Computed values

r2SCAN+rVV10 run on fluorinated α-Al2O3(0001), with 10.2 F per nm², ligand transfer F* + AlH(CH3)2 → H* + AlF(CH3)2, which hands H to a top Al atom (originally bonded to 2 O and 2 F), 1.37 nm² cell (remark: the saddle may be that of another motion; the starting site has a lower form) finished: ZPE correction to the activation energy from the adsorbed state = -0.02 eV, change in zero-point energy from the separated reactants to the transition state = 0.07 eV